First-principles data

At the DFT (r2SCAN) level, ordered Mg0.5Zn1.5YSi2 (space group Fmmm, No. 69) (remark: doubtful: the cell and its end members may not have kept one structure) shows an energy of mixing from Mg2YSi2 and Zn2YSi2 in the P4/mmm structure of 1.842 meV/atom.